Calculated properties

Within hybrid DFT (HSE06), a vacancy of O next to a vacancy of O in θ-Al2O3 (C2/m) (remark: v_O–v_O(+4) is lower with its parts further apart; v_O–v_O(+4) may not be converged) is found to have a binding energy (positive if they attract) (v_O(+2) + v_O(+2) → v_O–v_O(+4)) of -1.34 eV.

Within hybrid DFT (HSE06), a V_O-Sr_La pair in rhombohedral lanthanum aluminate (R-3c) (remark: a level of Sr_La–v_O may be missing) is found to have a binding energy (positive if they attract) (Sr_La(0) + v_O(+2) → Sr_La–v_O(+2)) of 0.19 eV.

Within hybrid DFT (HSE06), As on C's site next to As on C's site in C (Fd-3m) is found to have a binding energy (positive if they attract) (As_C(+1) + As_C(+1) → As_C–As_C(+2)) of -3.20 eV.

Within PBE0, a Sr_Zr-N_O pair in monoclinic zirconia (P2_1/c) (remark: N_O–Sr_Zr(+5) may not be converged; the host may rearrange around Sr_Zr(0)) is found to have a binding energy (positive if they attract) (N_O(+5) + Sr_Zr(0) → N_O–Sr_Zr(+5)) of 1.13 eV.

A P_Ge-F_O pair in α-quartz germanium dioxide (P3_121) was studied in PBE0 (remark: F_O–P_Ge(0) has rearranged away from the named sites), where its binding energy (positive if they attract) (F_O(-1) + P_Ge(+1) → F_O–P_Ge(0)) equals 0.52 eV.

Within hybrid DFT (HSE06), C on N's site next to a vacancy of N in h-BN (P63/mmc) is found to have a binding energy (positive if they attract) (C_N(-1) + v_N(-1) → C_N–v_N(-2)) of -0.51 eV.

A Se_As-Ga_As pair in zinc-blende gallium arsenide (F-43m) was studied in hybrid DFT (HSE06), where its binding energy (positive if they attract) (Ga_As(0) + Se_As(+1) → Ga_As–Se_As(+1)) equals 0.12 eV, its binding energy (positive if they attract) (Ga_As(-1) + Se_As(+1) → Ga_As–Se_As(0)) equals 0.35 eV and its binding energy (positive if they attract) (Ga_As(-2) + Se_As(+1) → Ga_As–Se_As(-1)) equals 0.59 eV.

Within hybrid DFT (HSE06), a V_O-N_O pair in alpha-quartz silica (P3_221) (remark: N_O–v_O(+2) is lower with its parts further apart; a lower state of N_O–v_O(+2) may be missing; N_O–v_O(+2) may not be converged) is found to have a binding energy (positive if they attract) (N_O(0) + v_O(+2) → N_O–v_O(+2)) of 0.26 eV.

Within DFT (r2SCAN), a C_O-Ba_Hf pair in monoclinic hafnium oxide (P2_1/c) (remark: the host may rearrange around Ba_Hf–C_O(+6); Ba_Hf–C_O(+6) may not be converged; the host may rearrange around Ba_Hf(0); the host may rearrange around C_O(+6); C_O(+6) may not be converged) is found to have a binding energy (positive if they attract) (Ba_Hf(0) + C_O(+6) → Ba_Hf–C_O(+6)) of 1.90 eV.

A V_O-V_O pair in β-gallium oxide (C2/m) was studied in DFT (r2SCAN) (remark: v_O–v_O(+4) is lower with its parts further apart), where its binding energy (positive if they attract) (v_O(+2) + v_O(+2) → v_O–v_O(+4)) equals -1.10 eV.